First-principles data

BaSc2Te4 in Cmcm was studied in r²SCAN, where its lattice constant a equals 4.357 Å, its lattice constant b equals 14.11 Å and its lattice constant c equals 14.79 Å.

CuHfNS in R-3m was studied in LDA (remark: doubtful: it includes the strain energy of another functional's geometry), where its energy of formation equals -1.3 eV/atom.

the SrSbO2Cl (110) surface in P2_1/m (t_film = 10.5 Å) was studied in BEEF-vdW, where its computed band gap equals 3.2 eV.

A sheet of NbTi2Mo2S10 in Cm (2L) was studied in HSE06+D3(BJ), where its computed band gap equals 0.0 eV.

Ni2SnAs in Pmmn was studied in MACE-MPA-0 (machine-learned potential), where its bulk modulus equals 118 GPa.

the Zr6PtPd (100) surface in I4/mmm (t_film = 4.7 Å) was studied in EAM (force field), where its surface energy equals 1.5 J/m2.

A Hf dopant on a Lu site in perovskite lanthanum lutetium oxide (1 out of 8) was studied in SevenNet-l3i5 (machine-learned potential), where its substitution energy equals 0.7 eV.

Within r²SCAN, 9R-barium germanate in R-3m is found to have an energy of formation of -2.5 eV/atom.